{"compound": "La2Zr2O7", "space_group": "Fd-3m, cubic", "system": "Zr-on-La antisite defect (Zr_{La}), at the allowed chemical potentials that minimize its formation energy", "method": "r2SCAN with HSE06 band edges", "remark": "further charges may be stable", "energy of formation for net charge +1 with the electron chemical potential at the VBM [eV]": -3.39, "energy of formation for net charge -1 with the electron chemical potential at the VBM [eV]": 5.43, "energy of formation for net charge -2 with the electron chemical potential at the VBM [eV]": 10.27, "energy of formation for net charge -3 with the electron chemical potential at the VBM [eV]": 14.70}